DFT results

3C-silicon carbide, substitutional Pt impurity at the Si site, 3C polytype, charge -1, spin 3/2, about Td symmetry, nucleus: Si with 4 C at 1.87 to 1.89 Å, 6.17 Å from the atom with the most spin, mean of 12 alike
functional: HSE06
Voronoi atomic spin population ρ: 0.004 electrons
p-orbital spin population in the atom's PAW sphere: 0.002 electrons

hafnon (hafnium orthosilicate), substitutional Co impurity at the Hf site, ground-state configuration in each charge state
functional: DD-r2SCAN
remark: the supercell may bias an open shell's anisotropy; not checked against measurements
dE_f/dε_∥ ((001) biaxial strain, tension positive, charge state -1, E<sub>F</sub> = E<sub>VBM</sub>): 163 meV/%
lowest slope of formation energy vs. tensile strain among defect orientations, uniaxial stress along [100], charge -1, Fermi level at the valence band maximum: 53 meV/%
formation energy change per unit tensile strain under [100] uniaxial stress, highest value over orientations, q = -1, E<sub>F</sub> at the valence band maximum: 102 meV/%

GaN(10-10) (bare), band of the Si-N stretch of N bonded to three Ga and Si (mixed with the symmetric Ga-N stretch of N bonded to three Ga and Si; one mode per cell) at the reacting site after the step SiMe3(NMe2) → SiMe3* + NMe2*, supercell cross-section 1.0 nm²
functional: r2SCAN+rVV10
remark: the product may have lower forms
mean bond distance of the stretching bonds: 1.794 Å
Cartesian force constant of the bonded pair projected onto the bond axis: 12.5 eV/Å²
proportion of the band due to the named motion: 56 %

InGaZnO<sub>4</sub> (R3m) with [Sc_Zn] = 7.7×10²⁰ cm⁻³ (6.25% of all Zn sites), crystalline, separate Ga and Zn layers, periodic dopants (q = 0), undoped r2SCAN cell, w/o SOC
functional: r²SCAN
remark: not checked against measurements
ratio of doped to pristine band group velocity at the Fermi level, with supercell folding corrected for: 0.99
Bloch spectral weight of the unfolded band at the Fermi level E<sub>F</sub>: 99 %
Sc-projected weight of the band at E<sub>F</sub>: 0.4 %
wavefunction weight of the undoped band on the replaced atom at k<sub>F</sub>: 0.5 %

Ga–P bond cleavage in Ga(OH)<sub>2</sub>(H<sub>2</sub>O)-PH<sub>2</sub> (a cluster model of GaP) by H<sub>3</sub>PO<sub>4</sub> in aqueous solution, 1 M etchant, 2 more waters treated explicitly, bond from the metal to the incoming group forms first
functional: ωB97M-V/SMD//B3LYP-D4
remark: this method missed its lab check; in ωB97M-V/SMD it lies below a neighboring minimum, so is no barrier from that side; includes the metal's uptake of water; the metal may hold too few waters
Gibbs free energy of TS3 (Ga-P bond cleavage) relative to the separated reactants at 25 °C: -24.8 kJ mol⁻¹

amorphous multicomponent oxide with In, Ga and Zn cations in a mole ratio of 1:3:2, metal atom (of those within 4 Å) whose 1s level changes most at an O vacancy (charge +2)
functional: LAK on r2SCAN geometries
remark: such values missed their lab check; a learned potential made the glass; some sites include a lasting rearrangement of the glass
magnitude of the ⁶⁷Zn quadrupole coupling constant C_Q, averaged over 13 sites where the metal is Zn: 37.5 MHz
13-site minimum of the magnitude of C_Q = eQV_zz/h for Zn-67 where the atom in question is Zn: 8.6 MHz
13-site maximum of the magnitude of C_Q = eQV_zz/h for Zn-67 where the atom in question is Zn: 57.7 MHz
standard deviation (1σ) of the magnitude of the ⁶⁷Zn quadrupolar coupling constant C_Q over 13 Zn sites: 16.0 MHz
⁶⁷Zn quadrupole coupling constant magnitude C_Q averaged over the 4 sites where the ⁶⁷Zn bonds to 3 O: 51.9 MHz
⁶⁷Zn quadrupole coupling constant magnitude C_Q averaged over the 7 sites where the ⁶⁷Zn bonds to 4 O: 29.3 MHz

silicon carbodiimide nitride (space group Aea2, #41), substitutional Ca impurity at the Si site, growth conditions Δμ_Ca = -4.06 eV and Δμ_Si = -2.98 eV, measured from the elemental solids or gases
functional: r2SCAN with HSE06 band edges
remark: the host itself is unstable; the chemical potentials are unsure; not converged with the cell's size; not checked against measurements
formation energy in the -2 charge state with the Fermi level at the valence band maximum: 8.81 eV
formation energy with the Fermi level at midgap: 3.04 eV

cation–anion codoped Pca2₁ Hf<sub>0.5</sub>Zr<sub>0.5</sub>O<sub>2</sub> (La on 6.25% of cation sites, H on 3.12% of anion sites), zero stress, single Hf<sub>15</sub>Zr<sub>15</sub>La<sub>2</sub>O<sub>62</sub>H<sub>2</sub> SQS, lowest-energy unconstrained switching path found, 32 f.u. reversed
functional: HSE06 on r2SCAN+rVV10 geometries
remark: not checked against measurements
ΔE<sub>sw</sub> (switching barrier): 49.8 meV per formula unit

m-hafnia, defect pair of a substitutional Sr impurity at the Hf site and an O-site vacancy, ground-state configuration in each charge state
functional: DD-r2SCAN
remark: not checked against measurements
algebraically smallest eigenvalue of P<sub>ij</sub>, the elastic dipole tensor, in the -2 charge state with E<sub>F</sub> at the valence-band edge (positive if the crystal expands): 7.9 eV
intermediate principal value of the force dipole tensor (elastic dipole, positive for dilation of the crystal) in the -2 charge state, E<sub>F</sub> at the valence band top: 14.0 eV
largest principal value of the elastic dipole tensor in charge state -2 with the Fermi level at the VBM (positive for lattice expansion): 24.2 eV

amorphous In-Ga oxide (In:Ga = 1:1), O atom (bonded to 2 In and 1 Ga; 2.82 Å from the defect) at an O vacancy holding one H (charge -1; as H on metal; the missing O was bonded to 3 In and 1 Ga; nearest metals Ga at 1.7 Å, In at 2.0 Å, In at 2.4 Å, In at 2.7 Å and In at 2.9 Å)
functional: r²SCAN
remark: not checked against measurements; a learned potential made the glass; the structure isn't a minimum in HSE06; it may ionize in a larger cell; metals trap two of the electrons, and in HSE06 such forms are almost never as stable as charge +1; without the cell's charged background, about 0.2 eV higher per unit of positive charge; with the core hole its sign may differ
initial-state ΔBE(O 1s) vs. the O mean in the defect-free film: 0.27 eV
ΔE<sub>B</sub>(O 1s, initial state) with respect to the same site in the defect-free cell: -0.28 eV

Al(EtCp)(CH3)2 adsorbed on Al-terminated NiAl(100)
functional: r2SCAN+rVV10//rev-vdW-DF2
remark: the same calculation in rev-vdW-DF2 missed its lab check; an adsorbate's ring lies on the surface, and has nearly left its metal
E<sub>ad</sub> (negative = bound): -2.98 eV
E<sub>f</sub> [reference phases: Al(s), CH<sub>4</sub>(g), H<sub>2</sub>(g)]: 6.22 eV

bare Ta(110), ordered monolayer of the thiol C11H22S (R-SH → RS* + ½ H2, R = undec-10-enyl), 3.72 molecules per nm², 2 per cell
functional: BEEF-vdW on rev-vdW-DF2 geometries
remark: not checked against measurements
grafting energy per molecule from the vapour onto the ungrafted surface (favourable when negative): -3.24 eV
work function of the bare surface: 5.00 eV

reaction of MoO<sub>2</sub>BrF with HF to form MoO<sub>2</sub>F<sub>2</sub> and HBr in the gas phase
functional: ωB97X-D3(BJ)
Mo-F distance (new bond, first product): 1.84 Å
Mayer bond order of the first product's new molybdenum–fluorine bond: 0.82
Hirshfeld charge q(Mo) in the first product: 1.10 e
H-Br bond length in the second product (bond formed by the reaction): 1.42 Å
Mayer bond order (MBO) of the newly formed H–Br bond in the second product: 0.99

bilayer of α-In<sub>2</sub>Se<sub>3</sub>-type In<sub>2</sub>S<sub>3</sub> (fourfold side down) on α-In<sub>2</sub>Se<sub>3</sub>-type In<sub>2</sub>S<sub>3</sub> (fourfold side up) sliding from AcBbA BcCaB to AcBbA CaAbC stacking, 2 GPa out-of-plane compression, bottom-to-top site notation, anions capitalized
functional: HSE06-D3(BJ) on r2SCAN+rVV10 geometries
remark: not checked against measurements; a layer's own planes slip at some shifts, so it may keep its form only by symmetry
change in electrostatic potential difference across the slab (vacuum above minus vacuum below): -64.8 mV
switchable vertical polarization in 2D (half the absolute difference in areal dipole density between the two states): 0.287 pC/m

reaction Cu(P(CH3)3)(acac)(g) + 11/2 O3(g) → Cu(s) + CH3C(O)CHO(g) + P(CH3)3(g) + 2 CO2(g) + 11/2 O2(g) + 3/2 H2O(g), acac: acetylacetonate
functional: ωB97M-V with measured sublimation enthalpies
remark: this method missed its lab check
ΔH_298K for the reaction: -21.08 eV

Co(0001) (clean surface), surface Co atom (bonded to 9 Co, and to Si and I of the adsorbate; 0.1 Å above the adsorbate-free surface's top heavy atom; one of 2 alike) beside reacted SiI4 (split into Si (on Co) and 4 × I (on Co)), surface coverage 1.19 nm⁻²
functional: r2SCAN ΔSCF on r2SCAN+rVV10 geometries
remark: its lab check passed, but had no case like this; other products may be lower; about the mean of a spin-split line
cobalt 2p3/2 core-electron binding energy shift (ΔCEBE) from the same level in the substrate: -0.12 eV
initial-state contribution to the substrate-referenced cobalt 2p3/2 binding-energy shift: -0.15 eV
ΔBE_final(Co 2p3/2) vs. substrate peak: 0.03 eV